When an O atom (neighbours Ga at 1.85 Å (which has 4 O), Ga at 1.97 Å (5 O), In at 2.07 Å (4 O)) in amorphous ternary oxide containing indium and gallium in a mole ratio of 1 to 5 (quenched sample no. 7, free of defects, convolved with a 1 eV broadening function, energies calibrated on the observed peak of ZnO) is calculated with r2SCAN with a full core hole (remark: not checked against measurements; a learned potential made the glass), the O K-edge absorption cross section at the 1st of 2 peaks is 1.20 Mb and the cross section at the 2nd of 2 maxima in the O K-edge NEXAFS is 0.81 Mb.

When an O atom (neighbours Zn at 1.98 Å (which has 4 O), Zn at 1.99 Å (4 O), Zn at 2.00 Å (4 O), In at 2.08 Å (5 O); 2.38 Å from the defect) at an O vacancy (charge +2; the missing O was bonded to 2 In and 2 Zn; nearest metals In at 2.4 Å, Zn at 2.5 Å, Zn at 2.7 Å, In at 2.8 Å and Zn at 2.9 Å) in amorphous In-Zn oxide (In:Zn = 1:2) (1 eV broadening, energy scale calibrated to ZnO's measured peak) is calculated with r2SCAN with half a core hole (remark: not checked against measurements; a learned potential made the glass; includes a lasting rearrangement of the glass), the O K-edge absorption cross section at the 1st of 6 peaks is 0.84 Mb, the cross section at the 2nd of 6 maxima in the O K-edge NEXAFS is 0.92 Mb, the σ_abs at the 3rd of 6 O K-edge peaks is 0.89 Mb, the O K-edge absorption cross section at the 4th of 6 peaks is 0.85 Mb, the O K-edge absorption cross section at the 5th of 6 peaks is 0.52 Mb and the O K-edge absorption cross section at the 6th of 6 peaks is 0.60 Mb.

When an O atom (neighbours Ga at 1.83 Å (which has 4 O), Ga at 1.87 Å (5 O), Ga at 2.26 Å (6 O)) in amorphous 1:4:1 indium-gallium-zinc oxide (quenched sample no. 8, free of defects, convolved with a 1 eV broadening function, energies calibrated on the observed peak of ZnO) is calculated with LAK with a full core hole on r2SCAN geometries (remark: not checked against measurements; a learned potential made the glass), the O K-edge absorption cross section at the 1st of 3 peaks is 1.49 Mb, the cross section at the 2nd of 3 maxima in the O K-edge NEXAFS is 0.56 Mb and the σ_abs at the 3rd of 3 O K-edge peaks is 0.39 Mb.

When an O atom (of a hydroxyl; neighbours Zn at 2.13 Å (which has 5 O), In at 2.17 Å (6 O), In at 2.27 Å (6 O); H at 0.978 Å; 0.98 Å from the defect) at interstitial H (charge +1; as a hydroxyl; nearest metals Zn at 2.4 Å, In at 2.5 Å, Zn at 2.5 Å, In at 2.9 Å and Zn at 3.1 Å) in amorphous ternary oxide containing indium and zinc in a mole ratio of 2 to 1 (broadening of 1 eV, energy axis shifted so the ZnO peak matches experiment) is calculated with r2SCAN with half a core hole (remark: not checked against measurements; a learned potential made the glass), the O K-edge absorption cross section at the 1st of 2 peaks is 0.89 Mb and the cross section at the 2nd of 2 maxima in the O K-edge NEXAFS is 1.29 Mb.

We ran r2SCAN with a full core hole on an O atom (neighbours Zn at 1.97 Å (which has 4 O), Ga at 2.02 Å (5 O), Zn at 2.10 Å (5 O), In at 2.16 Å (6 O)) in amorphous 1:3:6 indium-gallium-zinc oxide (quenched sample no. 5, free of defects, convolved with a 1 eV broadening function, energies calibrated on the observed peak of ZnO) (remark: not checked against measurements; a learned potential made the glass) and found that its O K-edge absorption cross section at the 1st of 2 peaks is 0.94 Mb and its cross section at the 2nd of 2 maxima in the O K-edge NEXAFS is 0.78 Mb.

We ran r2SCAN with half a core hole on an O atom (neighbours Ga at 1.85 Å (which has 4 O), Zn at 1.91 Å (4 O), Zn at 1.98 Å (4 O), Zn at 2.40 Å (4 O)) in amorphous ternary oxide containing gallium and zinc in a mole ratio of 1 to 5 (quenched sample no. 5, free of defects, convolved with a 1 eV broadening function, energies calibrated on the observed peak of ZnO) (remark: not checked against measurements; a learned potential made the glass) and found that its O K-edge absorption cross section at the 1st of 4 peaks is 1.13 Mb, its cross section at the 2nd of 4 maxima in the O K-edge NEXAFS is 0.93 Mb, its σ_abs at the 3rd of 4 O K-edge peaks is 0.70 Mb and its O K-edge absorption cross section at the 4th of 4 peaks is 0.49 Mb.

When an O atom (neighbours Ga at 1.85 Å (which has 4 O), Ga at 1.88 Å (4 O), In at 2.20 Å (6 O)) in amorphous InGaZnO4 of low density (4.75 g/cm³) (defect-free, quenched sample 6, 1 eV broadening, energy scale calibrated to ZnO's measured peak) is calculated with r2SCAN with a full core hole (remark: not checked against measurements; a learned potential made the glass), the O K-edge absorption cross section at the 1st of 2 peaks is 1.14 Mb and the cross section at the 2nd of 2 maxima in the O K-edge NEXAFS is 0.90 Mb.

We ran r2SCAN with a full core hole on the mean spectrum of 64 random O atoms in amorphous ternary oxide containing gallium and zinc in a mole ratio of 2 to 1 (no defects, spectrum broadened by 1 eV and calibrated in energy to the experimental ZnO peak) (remark: not checked against measurements; a learned potential made the glass) and found that its σ_peak of the O K-edge absorption (single peak) is 1.09 Mb.

We ran LAK with a full core hole on r2SCAN geometries on an O atom (neighbours Ga at 1.78 Å (which has 4 O), Ga at 1.79 Å (5 O); 2.93 Å from the defect) at an O vacancy (charge 0; the missing O was bonded to 3 Ga; nearest metals Ga at 1.4 Å, Ga at 1.5 Å, Ga at 2.1 Å, Ga at 3.2 Å and Ga at 3.3 Å) in amorphous ternary oxide containing gallium and zinc in a mole ratio of 5 to 1 (broadening of 1 eV, energy axis shifted so the ZnO peak matches experiment) (remark: not checked against measurements; a learned potential made the glass) and found that its O K-edge absorption cross section at the 1st of 3 peaks is 0.93 Mb, its cross section at the 2nd of 3 maxima in the O K-edge NEXAFS is 0.77 Mb and its σ_abs at the 3rd of 3 O K-edge peaks is 0.43 Mb.

We ran r2SCAN with half a core hole on an O atom (neighbours Zn at 1.87 Å (which has 3 O), Zn at 1.98 Å (4 O), Zn at 2.04 Å (4 O), Zn at 2.07 Å (5 O); 2.93 Å from the defect) at an O vacancy (charge +2; the missing O was bonded to 2 Ga and 1 Zn; nearest metals Ga at 1.4 Å, Zn at 2.2 Å, Ga at 2.5 Å, Zn at 2.7 Å and Zn at 2.8 Å) in amorphous In-Ga-Zn oxide (In:Ga:Zn = 2:1:3) (1 eV broadening, energy scale calibrated to ZnO's measured peak) (remark: not checked against measurements; a learned potential made the glass; includes a lasting rearrangement of the glass) and found that its O K-edge absorption cross section at the 1st of 3 peaks is 0.89 Mb, its cross section at the 2nd of 3 maxima in the O K-edge NEXAFS is 1.37 Mb and its σ_abs at the 3rd of 3 O K-edge peaks is 0.59 Mb.

We ran LAK with a full core hole on r2SCAN geometries on an O atom (neighbours Ga at 1.81 Å (which has 4 O), Ga at 1.90 Å (5 O), In at 2.08 Å (5 O)) in amorphous ternary oxide containing indium and gallium in a mole ratio of 1 to 2 (quenched sample no. 8, free of defects, convolved with a 1 eV broadening function, energies calibrated on the observed peak of ZnO) (remark: not checked against measurements; a learned potential made the glass) and found that its O K-edge absorption cross section at the 1st of 3 peaks is 1.13 Mb, its cross section at the 2nd of 3 maxima in the O K-edge NEXAFS is 0.92 Mb and its σ_abs at the 3rd of 3 O K-edge peaks is 0.63 Mb.

When an O atom (neighbours Zn at 2.03 Å (which has 5 O), In at 2.20 Å (5 O), In at 2.23 Å (5 O), In at 2.32 Å (6 O)) in amorphous In-Zn oxide (In:Zn = 5:1) (defect-free, quenched sample 4, 1 eV broadening, energy scale calibrated to ZnO's measured peak) is calculated with r2SCAN with a full core hole (remark: not checked against measurements; a learned potential made the glass), the O K-edge absorption cross section at the 1st of 4 peaks is 0.94 Mb, the cross section at the 2nd of 4 maxima in the O K-edge NEXAFS is 0.70 Mb, the σ_abs at the 3rd of 4 O K-edge peaks is 0.80 Mb and the O K-edge absorption cross section at the 4th of 4 peaks is 0.42 Mb.